Simulation summary

Ag2CdSiS3Te(010) slab in Cm, No. 8, 7.9-Å-thick slab | DFT-r2SCAN | electron affinity: 4.05 eV
YbZn2As2(11-20) slab in P-3m1, No. 164, 6.2-Å-thick slab | HISS | electron affinity: 3.42 eV
TiMoB4 in P6/mmm, No. 191, O_{B} center, 1-in-16 replacement | MS-PBEl (remark: doubtful: it includes the strain energy of another functional's geometry) | substitution energy: 1.43 eV
Mg3SSe2 in Cc, No. 9 | DFT-HSE06 | calculated band gap: 3.83 eV
Mg5Pt6Al in Immm, No. 71 | HSE12 | density of states within about 0.4 eV of the Fermi level: 0.176 states/eV per atom
BaLaZn2Si2 in P-3m1, No. 164 | DFT (LDA) | density of states within about 0.4 eV of the Fermi level: 0.549 states/eV per atom
WMo3S4Se4 in P-6m2, No. 187, S_{Se}[0] center (next to 3 Mo), 36-atom cell, chemical potentials of the pure elements | rev-vdW-DF2 | defect formation energy: -0.57 eV
Zr3NbGa2C2(11-20) slab in P3m1, No. 156, 6.5-Å-thick slab | r2SCAN+D3(BJ)+SOC | calculated band gap: 0.00 eV